First-principles data

Task: estimate the AK13 result for Ge2Sn4Se5Te (No. 156).
Answer: effective mass of electrons 0.27 m_0

Task: estimate the PET-OMAD-S (machine-learned potential) result for Be2RuH6 (No. 225).
Answer: polycrystalline longitudinal sound velocity 6.575 km s⁻¹, polycrystalline transverse sound velocity 3.385 km s⁻¹ and elastic-constant Debye temperature TD 626.8 K

Q: What does DFT (r2SCAN) give for Ag3SbTe3 (No. 161)?
A: The heat of formation is -0.08 eV/atom.

Task: estimate the PBEsol+D3 result for Mg4SeTe3 (No. 160).
Answer: atomic volume 31.2 Å³ per atom

Task: estimate the hybrid DFT (HSE06) result for Nb2CuCS2 (No. 156) (at 10 GPa).
Answer: D(E) averaged from about 0.2 eV below to about 0.2 eV above EF 0.182 states/eV per atom

Q: What does HSE12s give for Cs2LiIrCl6 (Fm-3m)?
A: The incompressibility is 23 GPa.

In experiments on unstrained VSi2 (P6222), the band gap is 0 eV (a metal, no gap).
Q: What does DFT (r2SCAN) give for vanadium disilicide (VSi2) (No. 70) (-1% biaxial strain in the (100) plane)?
A: The computed Eg is 0.00 eV.

Task: estimate the DFT-LDA result for Pb4STe3 (No. 166).
Answer: atomic volume 30.0 Å³ per atom

Task: estimate the DFT (PBEsol) result for CaCu2P (No. 119) (remark: without LO-TO splitting).
Answer: top zone-centre optical mode 370 1/cm

Q: What does DFT (PBEsol) give for AgNi4Sn (F-43m) (remark: without LO-TO splitting)?
A: The top zone-centre optical mode is 360 1/cm.

Task: estimate the DFT (r2SCAN) result for InB5P4As2 (No. 156) (remark: without LO-TO splitting).
Answer: top zone-centre optical mode 790 1/cm

As measured, Ir (cubic, Fm-3m) has a bulk modulus of 370.37 GPa (298 K).
Task: estimate the PET-OMAD-S (machine-learned potential) result for hcp iridium (No. 194).
Answer: incompressibility 361 GPa